Task: estimate the PBE0-D3(BJ) result for the gas-phase reaction MoO(OtBu)4 → MoO(OtBu)3 + OtBu.
Answer: interatomic distance from molybdenum to the oxygen atom of the leaving ligand in the reactant 1.888 Å, cumulative Wiberg-Mayer bond order of the leaving ligand to the remaining fragment 0.83, relaxed bond stiffness (inverse compliance) of the bond being cleaved 299 N/m, Bader charge of the leaving ligand in the reactant -0.51 e and electronic dissociation energy to unrelaxed fragments 375 kJ mol⁻¹

Q: What does PBE0-D3(BJ) give for the gas-phase reaction Mo(NtBu)2(OH)2 → Mo(NtBu)2(OH) + OH?
A: The interatomic distance from molybdenum to the oxygen atom of the leaving ligand in the reactant is 1.909 Å, the cumulative Wiberg-Mayer bond order of the leaving ligand to the remaining fragment is 0.81, the relaxed bond stiffness (inverse compliance) of the bond being cleaved is 353 N/m, the Bader charge of the leaving ligand in the reactant is -0.57 e and the electronic dissociation energy to unrelaxed fragments is 453 kJ mol⁻¹.

Task: estimate the PBE0-D3(BJ) result for the gas-phase reaction Mo(OMe)5 → Mo(OMe)4 + OMe.
Answer: interatomic distance from molybdenum to the oxygen atom of the leaving ligand in the reactant 1.929 Å, cumulative Wiberg-Mayer bond order of the leaving ligand to the remaining fragment 0.79, relaxed bond stiffness (inverse compliance) of the bond being cleaved 302 N/m, Bader charge of the leaving ligand in the reactant -0.55 e and electronic dissociation energy to unrelaxed fragments 379 kJ mol⁻¹

Q: What does PBE0-D3(BJ) give for the gas-phase reaction MoOBr3 → MoBr3 + O?
A: The interatomic distance from molybdenum to the oxygen atom of the leaving ligand in the reactant is 1.641 Å, the cumulative Wiberg-Mayer bond order of the leaving ligand to the remaining fragment is 2.02, the relaxed bond stiffness (inverse compliance) of the bond being cleaved is 911 N/m, the Bader charge of the leaving ligand in the reactant is -0.73 e and the electronic dissociation energy to unrelaxed fragments is 610 kJ mol⁻¹.

Task: estimate the PBE0-D3(BJ) result for the gas-phase reaction MoCl3(OH)2 → MoCl3(OH) + OH.
Answer: interatomic distance from molybdenum to the oxygen atom of the leaving ligand in the reactant 1.833 Å, cumulative Wiberg-Mayer bond order of the leaving ligand to the remaining fragment 1.07, relaxed bond stiffness (inverse compliance) of the bond being cleaved 388 N/m, Bader charge of the leaving ligand in the reactant -0.43 e and electronic dissociation energy to unrelaxed fragments 407 kJ mol⁻¹

Q: What does PBE0-D3(BJ) give for the gas-phase reaction MoO(OMe)4 → MoO(OMe)3 + OMe?
A: The interatomic distance from molybdenum to the oxygen atom of the leaving ligand in the reactant is 1.904 Å, the cumulative Wiberg-Mayer bond order of the leaving ligand to the remaining fragment is 0.78, the relaxed bond stiffness (inverse compliance) of the bond being cleaved is 297 N/m, the Bader charge of the leaving ligand in the reactant is -0.53 e and the electronic dissociation energy to unrelaxed fragments is 390 kJ mol⁻¹.